Computed values

## gas-phase dissociative ionization e⁻ + MoO2Cl(OtBu) → MoO2(OtBu) + Cl⁺ + 2 e⁻
PBE0-D3(BJ)//ωB97X-D3(BJ) results
remark: not checked against measurements
0 K thermochemical limit for the reaction: 17.29 eV

## gas-phase dissociative electron attachment e⁻ + c-C5F8 → C5F7⁻ (SMILES F[C]1C(F)=C(F)C(F)(F)C1(F)F) + F, parent molecule: octafluorocyclopentene
B2GP-PLYP-D3(BJ)//ωB97X-D3(BJ) results
remark: not checked against measurements
0 K thermochemical limit for the reaction: 2.12 eV